Simulation summary

| formula | symmetry | system | functional | result | lab value |
|---|---|---|---|---|---|
| CuHg2InS4 | I-42m | - | DFT-r2SCAN | crystal density 6.25 g cm⁻³; energy above the convex hull of competing phases 15 meV atom⁻¹; E_coh 2.80 eV atom⁻¹ | - |
| NbOBr2Cl | C2, #5 | - | r2SCAN+rVV10 | crystal density 4.01 g cm⁻³; energy above the convex hull of competing phases -1 meV atom⁻¹; E_coh 4.48 eV atom⁻¹ | - |
| Ta16ScBa7O48 | Cm, #8 | - | B3LYP | crystal density 6.77 g cm⁻³; energy above the convex hull of competing phases 43 meV atom⁻¹ | - |
| Hg24Cd8BTe32 | Cm | no spin | r2SCAN+rVV10 | crystal density 7.32 g cm⁻³; E_coh 1.97 eV atom⁻¹; DOS at E_F 0.089 per eV per atom | - |
| Tb2SrSe4 | Pnma, #62 | - | DFT-HSE06 | crystal density 6.10 g cm⁻³; energy above the convex hull of competing phases -18 meV atom⁻¹ | density 6.14 g/cm³ (CaFe2O4 type, X-ray density) |
| NbLi2OF5 | Cm, #8 | - | r2SCAN+rVV10 | crystal density 3.82 g cm⁻³; energy above the convex hull of competing phases -4 meV atom⁻¹; E_coh 5.18 eV atom⁻¹ | NbLi2OF5 (Li2ZrF6 type, P-31m): density 3.8 g/cm³ (powder) |
| Cu2CdGeSeS3 | Cm | - | DFT-r2SCAN | crystal density 4.93 g cm⁻³; energy above the convex hull of competing phases 14 meV atom⁻¹; E_coh 3.50 eV atom⁻¹ | - |
| Ta2Ba2O7 | Cmcm, #63 | - | DFT-r2SCAN | crystal density 7.64 g cm⁻³; energy above the convex hull of competing phases 14 meV atom⁻¹; E_coh 6.92 eV atom⁻¹ | - |